Computed values

wurtzite ZnO, Na_Zn–In_Zn, charge state 0
functional: r2SCAN
Bader charge of Zn (one atom 3.9 Å from the defect's centre): 1.27 e
Bader charge of Zn (mean over 2 atoms 4.3 Å from the defect's centre): 1.27 e
Bader charge of O (one atom 4.5 Å from the defect's centre): -1.28 e
Bader charge of Zn (mean over 2 atoms 4.6 Å from the defect's centre): 1.27 e